{"compound": "Y2TeSe", "space_group": "P4mm", "system": "(110) surface, 5.8 Å film", "method": "DFT (PBEsol)", "density of states within about 0.2 eV of the Fermi level [states/eV per atom]": 0.495}
{"compound": "ytterbium platinum germanide (YbPtGe)", "space_group": "Pnma, orthorhombic", "system": "(001)-oriented surface, 7.4 Å thick layer", "method": "DFT (PBEsol)", "density of states within about 0.2 eV of the Fermi level [states/eV per atom]": 2.115}